{"compound": "free-standing (111) slab of polar orthorhombic (Pca21) Hf0.5Zr0.5O2 with 10 cation layers", "system": "polar axis c, Hf and Zr in alternate planes, with 4 H2O taken up on each face and 1 × (H⁺ taken off on the positive face and H⁺ added on the negative face) per 45 Å² cell", "method": "r2SCAN+rVV10", "remark": "the same calculation in HSE06 missed its lab check; some molecules are loosely bound and turn easily; sensitive to the arrangement of H; the k-mesh can miss a band edge", "ionisation energy (from the bulk band edge, polarization's positive face) [eV]": 5.89, "ionisation energy (from the bulk band edge, polarization's negative face) [eV]": 5.04}
{"compound": "m-HfO2 (-101) slab in vacuum (P21/c, 8 cation layers)", "system": "with 3 NH3 taken up on each face per 35 Å² cell", "method": "r2SCAN+rVV10", "remark": "not checked against measurements; some molecules are loosely bound and turn easily; sensitive to the arrangement of H; the k-mesh can miss a band edge", "ionisation energy (mean of both faces) [eV]": 4.62, "electron affinity (mean of both faces) [eV]": 0.64}